{"compound": "bare Ir(111)", "system": "ordered monolayer of the phosphonic acid C2H7O3P (R-PO(OH)2 → RPO3H* + ½ H2, R = ethyl), 5.24 molecules per nm², 1 per cell", "method": "r2SCAN+rVV10 on rev-vdW-DF2 geometries", "remark": "not checked against measurements; a thicker slab probably binds a little more strongly", "reaction energy per molecule relative to the uncoated surface and gas-phase molecules (negative = favorable) [eV]": -1.62}
{"compound": "bare (100) surface of MgO", "system": "ordered monolayer of the alcohol C8H18O (R-OH → RO* + H*, R = octyl, H* on a surface anion), grafting density 3.25 molecules/nm², 2 per simulation cell", "method": "r2SCAN+rVV10 on rev-vdW-DF2 geometries", "remark": "not checked against measurements; protons moved, so the layer isn't quite the equation's product", "reaction energy per molecule relative to the uncoated surface and gas-phase molecules (negative = favorable) [eV]": -1.40}
{"compound": "adsorbate-free rutile-type GeO2(110)", "system": "ordered monolayer of the phosphonic acid C8H19O3P (R-PO(OH)2 → RPO3H* + H*, R = octyl, H* on a surface anion), grafting density 2.8 molecules/nm², 1 per simulation cell", "method": "r2SCAN+rVV10 on rev-vdW-DF2 geometries", "remark": "not checked against measurements; sensitive to the slab's thickness", "reaction energy per molecule relative to the uncoated surface and gas-phase molecules (negative = favorable) [eV]": -4.01}
{"compound": "bare ZnO(10-10) in the wurtzite structure", "system": "ordered monolayer of the phosphonic acid C11H23O3P (R-PO(OH)2 → RPO3H* + H*, R = undec-10-enyl, H* on a surface anion), grafting density 2.98 molecules/nm², 1 per simulation cell", "method": "rev-vdW-DF2", "remark": "not checked against measurements", "reaction energy per molecule relative to the uncoated surface and gas-phase molecules (negative = favorable) [eV]": -3.95, "grafting energy per unit area from the vapour onto the ungrafted surface (negative = favourable) [eV/nm²]": -11.8}